r²SCAN+rVV10 predicts that wurtzite Ga0.75Sc0.25N containing 4.17 at.% indium relative to total cations (stress-free, single Ga34Sc12In2N48 special quasirandom structure, lowest-barrier path found without constraints for polarization reversal in 48 formula units) (remark: not checked against measurements) has a ferroelectric switching barrier of 91.9 meV per formula unit.
r²SCAN gives wurtzite Al0.75Sc0.25N containing 8.33 at.% lanthanum relative to total cations (-3% biaxially strained (0001) film, disorder represented by a single Al32Sc12La4N48 SQS, concerted polarization flip through the flat-layered hexagonal structure) (remark: not checked against measurements) a ferroelectric switching barrier of 459.7 meV per formula unit, an E_reversed − E_initial (dopants fixed in place) of 17.7 meV per formula unit and a ferroelectric polarization Ps along c, half of the total reversal 2P_s of 126.9 μC cm⁻².
DFT-LDA predicts that polar orthorhombic HfO2 with Ce substituting for 6.25% of the cations ((001) film with εxx = εyy = +2% in the film plane, one Hf30Ce2O64 SQS supercell, homogeneous reversal via space group Pbcm, O atoms traversing the cation planes) (remark: not checked against measurements) has a ferroelectric switching barrier of 157.7 meV per formula unit, an E_reversed − E_initial (dopants fixed in place) of -0.1 meV per formula unit and a ferroelectric polarization Ps along c, half of the total reversal 2P_s of 70.3 μC cm⁻².
HSE06 on r²SCAN+rVV10 geometries gives polar orthorhombic HfO2 with Ti substituting for 6.25% of the cations (stress-free, single Hf30Ti2O64 special quasirandom structure, lowest-barrier path found without constraints for polarization reversal in 32 formula units) (remark: not checked against measurements) a ferroelectric switching barrier of 68.4 meV per formula unit.
r²SCAN+rVV10 gives Hf0.5Zr0.5O2:Co (Pca2₁, 3.12% cation-site substitution, 1.56% of O sites vacant for charge balance) (zero external stress, single Zr16Hf15CoO63 SQS cell, concerted ferroelectric switching via tetragonal geometry) (remark: not checked against measurements) a ferroelectric switching barrier of 48.4 meV per formula unit, an E_reversed − E_initial (dopants fixed in place) of 10.4 meV per formula unit and a ferroelectric polarization Ps along c, half of the total reversal 2P_s of 49.7 μC cm⁻².
DFT-LDA gives the polar Pca2₁ phase of ZrO2 with 3.12 cat.% Sc and F on 1.56% of anion sites (zero stress, single Zr31ScO63F SQS, homogeneous polarization switching via Pbcm, O ions crossing the cation planes) (remark: not checked against measurements) a ferroelectric switching barrier of 128.4 meV per formula unit, an E_reversed − E_initial (dopants fixed in place) of 0.0 meV per formula unit and a ferroelectric polarization Ps along c, half of the total reversal 2P_s of 65.3 μC cm⁻².
r²SCAN predicts that wz-GaN:Mg,Nb with 33.3% Mg and 16.7% Nb as percentages of all cation sites (stress-free, single Ga24Mg16Nb8N48 special quasirandom structure, lowest-barrier path found without constraints for polarization reversal in 48 formula units) (remark: not checked against measurements) has a ferroelectric switching barrier of 54.1 meV per formula unit.
DFT-LDA gives polar orthorhombic Hf0.5Zr0.5O2 with Sn substituting for 18.8% of the cations (zero external stress, single Hf13Zr13Sn6O64 SQS cell, concerted ferroelectric switching via tetragonal geometry) (remark: not checked against measurements) a ferroelectric switching barrier of 47.7 meV per formula unit, an E_reversed − E_initial (dopants fixed in place) of 1.6 meV per formula unit and a ferroelectric polarization Ps along c, half of the total reversal 2P_s of 51.6 μC cm⁻².